First-principles data

formula, case, method, remark, result
amorphous 1:4:1 indium-gallium-zinc oxide, "O atom (bonded to 1 In and 2 Ga; 2.90 Å from the defect) at an O vacancy (charge +2; the missing O was bonded to 1 In and 2 Ga; nearest metals Ga at 2.1 Å, In at 2.1 Å, Ga at 2.6 Å, Ga at 3.0 Å and In at 3.5 Å)", LAK on r²SCAN geometries, such values missed their lab check; a learned potential made the glass, C_Q(¹⁷O) 4.90 MHz
alpha-aluminium oxide, "vanadium-on-aluminum substitution, spin-polarized, total moment 2 μB at charge state 0 and 3 μB at charge state -1", DD-r²SCAN, such values missed their lab check, "reorganisation energy λ for q = 0, starting at the q = -1 equilibrium geometry 1.23 eV; HR factor, q = 0, starting at the q = -1 geometry 13; effective phonon energy ħΩ in charge state 0, along the 0/-1 configuration coordinate 85 meV; reorganisation energy λ for q = -1, starting at the q = 0 equilibrium geometry 1.23 eV; HR factor, q = -1, starting at the q = 0 geometry 14; effective phonon energy ħΩ in charge state -1, along the 0/-1 configuration coordinate 83 meV"
amorphous InGaZnO4, "O atom (bonded to 1 Ga and 3 Zn; 2.88 Å from the defect) at an O vacancy with one H 2.3 Å away (charge +1; as H on metal; the missing O was bonded to 1 In, 1 Ga and 2 Zn; the metals nearest to the vacant site are Ga at 2.0 Å, Zn at 2.2 Å, Zn at 2.4 Å, In at 3.0 Å and Ga at 3.1 Å)", r2SCAN, "not checked against measurements; a learned potential made the glass; without the cell's charged background, about 0.2 eV higher per unit of positive charge; with the core hole its sign may differ", initial-state chemical shift of the O 1s binding energy from its mean in the defect-free film 0.98 eV; initial-state O 1s core-level binding energy shift relative to the same atom in the defect-free structure 0.21 eV
RhCl(CO)2 adsorbed on (110)-oriented RhAl with Al/Rh termination after predeposition of 15.8 Rh atoms/nm², supercell area of 1.01 nm², rev-vdW-DF2, the surface itself rearranges, shortest rhodium-rhodium bond from adsorbate to surface 2.58 Å; minimum adsorbate–surface C–Rh distance 1.92 Å; minimum adsorbate–surface Cl–Rh distance 2.37 Å; longest intra-adsorbate Rh-C bond length 2.02 Å; C-O bond length of the adsorbed species 1.18 Å; Rh-Cl bond length of the adsorbed species 2.43 Å